- ordered In$_{0.75}$Ga$_{0.25}$Se$_{0.25}$S$_{0.75}$, atomically thin sheet: DFT (PBEsol) E$_{mix}$ (reference: In$_3$GaSe$_4$ and In$_3$GaS$_4$ sheets of the same type) 0.294 meV atom⁻¹
- ordered In$_{0.75}$Ga$_{0.25}$Se$_{0.375}$S$_{0.625}$, atomically thin sheet: hybrid DFT (HSE06) (remark: doubtful: it includes the strain energy of another functional's geometry) E$_{mix}$ (reference: In$_3$GaSe$_4$ and In$_3$GaS$_4$ sheets of the same type) -2.283 meV atom⁻¹